First-principles data

rhombohedral Sc3BN (R-3m)
functional: PBEsol with the coupling to phonons
electronic heat capacity coefficient γel: 10.13 mJ/(mol K²)

cubic Mo7Si (Pm-3)
functional: PBEsol with the coupling to phonons
electronic heat capacity coefficient γel: 33.28 mJ/(mol K²)